SrCaAg2O4 (P-1, no. 2) was studied in GGA-PBEsol (remark: doubtful), where its static dielectric constant equals 23.2. Neutral O_i in Rb3BiF6 (R3, no. 146) (30 atoms per supercell) was studied in DSH, where its calculated gap between filled and empty levels equals 4.605 eV, its net spin moment of the cell equals 2 μB and its largest spin moment on one atom equals 1.327 μB.